DFT results

At the mBEEF level, Sb substituting for Mo (site 1 of 3) in Mo3SnS7Te (space group P3m1) (8.33% Sb) shows a DOS near E$_F$ (about ±0.4 eV) of 0.129 states/eV per atom.
According to BEEF-vdW, SrLaAgZn (space group Pm) has a DOS near E$_F$ (about ±0.4 eV) of 1.044 states/eV per atom and a Sr$_2$AgZn–La$_2$AgZn mixing energy (Amm2 endmembers as reference) of 23.67 meV per atom.
According to SG4, the neutral molybdenum vacancy (site 1 of 3) in Ta$_4$WMo$_5$ (space group P4/mmm) (cell size N$_{atoms}$ = 40) has a DOS near E$_F$ (about ±0.4 eV) of 0.669 states/eV per atom.
At the DFT-PBEsol level, Pd$_3$Cd (space group P6$_3$/mmc) shows a DOS near E$_F$ (about ±0.4 eV) of 0.868 states/eV per atom, a Hill shear modulus of 43.22 GPa, a Hill-averaged Young's modulus of 119.3 GPa, a c$_{11}$ of 227.6 GPa, a c$_{12}$ of 152.5 GPa and a c$_{13}$ of 116.3 GPa.
According to DFT-PBEsol, arsenic replacing phosphorus (6-fold site) in TiCr$_6$P$_4$ (space group P-6m2) (25% As substitution) has a DOS near E$_F$ (about ±0.4 eV) of 1.001 states/eV per atom, a spin polarisation of the electronic states near the Fermi level of 1.94 %, a M$_{tot}$ per cell of 0.236 Bohr magnetons and a largest single-site spin moment (m$_{max}$) of 0.282 Bohr magnetons.
At the DFT-PBEsol level, Sn substituting for In in Co4InSe8 (space group F-43m) (1 in 4) shows a DOS near E$_F$ (about ±0.4 eV) of 0.618 states/eV per atom.
According to r2SCAN+SOC, tantalum replacing niobium in Y$_2$NbIr$_3$ (space group P6$_3$/mmc) (sublattice concentration 1/6) has a DOS near E$_F$ (about ±0.4 eV) of 0.634 states/eV per atom.
According to DFT-PBEsol, arsenic replacing tin in RuAgSn$_4$ (space group Fmmm) (sublattice concentration 1/16) has a DOS near E$_F$ (about ±0.4 eV) of 0.357 states/eV per atom.
At the DFT-PBEsol level, Sc3Ir2Co (space group P-3m1) shows a DOS near E$_F$ (about ±0.4 eV) of 0.360 states/eV per atom, a spin polarisation of the electronic states near the Fermi level of 14.23 %, a Hill shear modulus of 68.57 GPa, a Hill-averaged Young's modulus of 180.4 GPa, a c$_{11}$ of 260.4 GPa and a c$_{12}$ of 118.4 GPa.
At the DFT (LDA) level, Zr$_4$FeCo (space group I422) shows a DOS near E$_F$ (about ±0.4 eV) of 1.085 states/eV per atom.
At the hybrid DFT (HSE06) level, ZrAg$_2$In (space group Fm-3m) shows a DOS near E$_F$ (about ±0.4 eV) of 0.320 states/eV per atom.
According to BEEF-vdW, a neutral interstitial helium atom in Ti$_5$TaN$_6$ (space group C2/m) (cell size N$_{atoms}$ = 36) has a DOS near E$_F$ (about ±0.4 eV) of 0.435 states/eV per atom.
At the DFT (r2SCAN) level, ruthenium replacing chromium in L12-ordered CrPt$_3$ (sublattice concentration 1/8) shows a DOS near E$_F$ (about ±0.4 eV) of 1.101 states/eV per atom, a spin polarisation of the electronic states near the Fermi level of 45.79 % and a largest single-site spin moment (m$_{max}$) of 3.245 Bohr magnetons.
According to optB88-vdW, the neutral molybdenum vacancy (14-fold site) in Hf$_5$Mo$_5$Ge$_6$ (space group P321) (cell size N$_{atoms}$ = 32) has a DOS near E$_F$ (about ±0.4 eV) of 0.663 states/eV per atom.
At the optB88-vdW level, tin replacing aluminum (site 3 of 3) in Ca$_2$MgAu$_3$Al$_4$ (space group C222) (sublattice concentration 1/12) shows a DOS near E$_F$ (about ±0.4 eV) of 0.496 states/eV per atom.
According to MVS, Ag substituting for Au in AuCu2 (space group I4/mmm) (11.1% Ag) (remark: doubtful) has a DOS near E$_F$ (about ±0.4 eV) of 0.247 states/eV per atom.
According to HSE12s, Nb$_5$Se$_4$ (space group I4/m) has a DOS near E$_F$ (about ±0.4 eV) of 0.408 states/eV per atom.
At the DFT-PBEsol level, gallium replacing boron in YRh$_2$NiB (space group P2/m) (sublattice concentration 1/6) shows a DOS near E$_F$ (about ±0.4 eV) of 0.179 states/eV per atom.
According to r2SCAN-L, Zr$_2$NbCN$_2$ (space group I4/mmm) has a DOS near E$_F$ (about ±0.4 eV) of 0.319 states/eV per atom.
According to r2SCAN+D3(BJ)-ATM, PtPd$_8$As$_2$ (space group P-1) has a DOS near E$_F$ (about ±0.4 eV) of 0.642 states/eV per atom.
At the DFT-PBEsol level, silver replacing platinum (next to 1 Al, 7 Pt and 4 Zn) in Pt$_5$Zn$_2$Al (space group Pbam) (sublattice concentration 1/20) shows a DOS near E$_F$ (about ±0.4 eV) of 0.338 states/eV per atom.
According to DFT (LDA), the neutral gallium vacancy (site 3 of 3) in Mg$_6$InGa$_5$ (space group C2/m) (cell size N$_{atoms}$ = 24) has a DOS near E$_F$ (about ±0.4 eV) of 0.378 states/eV per atom.
According to hybrid DFT (HSE06), MoWCoNi$_2$Si$_4$ (space group Cm) has a DOS near E$_F$ (about ±0.4 eV) of 0.331 states/eV per atom and a W$_2$CoNi$_2$Si$_4$–Mo$_2$CoNi$_2$Si$_4$ mixing energy (Imm2 endmembers as reference) of 0.978 meV per atom.
At the AM05 level, selenium replacing oxygen (next to 4 Ca) in Ca$_2$Ru$_2$O$_7$ (space group I4$_1$/amd) (sublattice concentration 1/28) shows a DOS near E$_F$ (about ±0.4 eV) of 0.567 states/eV per atom.
At the DFT (r2SCAN) level, VPd$_2$Cu (space group Fmmm) shows a DOS near E$_F$ (about ±0.4 eV) of 0.669 states/eV per atom and a largest single-site spin moment (m$_{max}$) of 1.884 Bohr magnetons.
According to optB88-vdW, IrAl$_5$ (space group I4/mcm) has a DOS near E$_F$ (about ±0.4 eV) of 0.315 states/eV per atom.
At the rMS-RPBEl level, a neutral C interstitial in Ti3Nb2Al2C3 (space group R-3m) (40-atom cell) shows a DOS near E$_F$ (about ±0.4 eV) of 0.366 states/eV per atom.
According to MS1, fluorine replacing oxygen (next to 2 Cu) in Ca$_2$CuO$_3$ (space group Immm) (sublattice concentration 1/15) (remark: doubtful: the average over energy may be far from the value at the Fermi level itself, and can even change the other way) has a DOS near E$_F$ (about ±0.4 eV) of 0.150 states/eV per atom.
According to DFT (r2SCAN), Sc$_3$Cu$_4$Ge$_4$ (space group Immm) has a DOS near E$_F$ (about ±0.4 eV) of 0.240 states/eV per atom.
According to DFT (r2SCAN), a neutral silicon-on-gallium antisite in Y$_2$GaSi$_2$ (space group P4/mbm) (cell size N$_{atoms}$ = 30) has a DOS near E$_F$ (about ±0.4 eV) of 0.348 states/eV per atom.
According to hybrid DFT (HSE06), zinc replacing copper in ScCu$_4$In (space group F-43m) (sublattice concentration 1/16) has a DOS near E$_F$ (about ±0.4 eV) of 0.258 states/eV per atom.
According to DFT-PBEsol, platinum replacing tungsten in WAs$_2$ (space group C2/m) (16.7% Pt substitution) has a DOS near E$_F$ (about ±0.4 eV) of 0.423 states/eV per atom.